formula  space group  system  theory  density of states within about 0.4 eV of the Fermi level [states/eV per atom]
Re₃SnS₄Te₄  R3m, #160  arsenic atom occupying a tellurium lattice site (next to 2 Re and 1 Sn), on 1 of 16 sublattice sites  HSE06  0.311